Q: What does HSE06 with spin-orbit coupling give for Li3Pd4Sb (I4/mmm)?
A: The HSE06 energy separation between the Fermi level and the nearest Weyl or Dirac point is 0.73 eV, the HSE06 separation of the Weyl nodes closest to the Fermi level is 0.00 Å⁻¹, the minimum HSE06 gap on a sphere enclosing the nearest Weyl or Dirac point is 0.005 eV and the base-10 logarithm of the electron carrier concentration per cubic centimeter at 300 K, calculated with the HSE06 hybrid functional is 21.6.

Task: estimate the HSE06 with spin-orbit coupling result for delta-WC.
Answer: HSE06 energy separation between the Fermi level and the nearest Weyl or Dirac point 0.15 eV, HSE06 separation of the Weyl nodes closest to the Fermi level 0.063 Å⁻¹, minimum HSE06 gap on a sphere enclosing the nearest Weyl or Dirac point 0.003 eV and base-10 logarithm of the electron carrier concentration per cubic centimeter at 300 K, calculated with the HSE06 hybrid functional 21.0